compound  space group  functional  share of the density of states projected onto magnetic ions at the poorer edge of that gap [%]
Ru₂Sr₂O₇  Fd-3m  PBEsol+DMFT at 600 K  0.00